First-principles data

Pca2_1 Hf0.5Zr0.5O2 (101) slab in vacuum (8 cation layers), polar axis c, Hf and Zr in alternate planes, with 1 × (O replaced by N on the positive face and H⁺ added on the negative face) per 37 Å² cell; r²SCAN+rVV10 (remark: not checked against measurements); change from the bulk in the spacing between cation layers 7 and 8 (counted from the polarization's positive face) -10.3 %
antipolar Pbca ZrO2 (011) slab in vacuum (8 cation layers), orientation given for a 10.1 × 5.3 × 5.1 Å bulk cell, each surface carrying 3 adsorbed H2O per 74 Å²; r²SCAN+rVV10 (remark: not checked against measurements; sensitive to the arrangement of H); change from the bulk in the spacing between cation layers 7 and 8 (counted from the face with the higher vacuum level) -4.1 %
a free-standing (011) film of 8 cation layers cut from polar orthorhombic (Pca21) HfO2, polar axis c, with 1 × (O added as a peroxide) on each face per 37 Å² cell; r²SCAN+rVV10 (remark: not checked against measurements; it may have no barrier to the lower form; only metastable); change from the bulk in the spacing between cation layers 7 and 8 (counted from the polarization's positive face) -31.7 %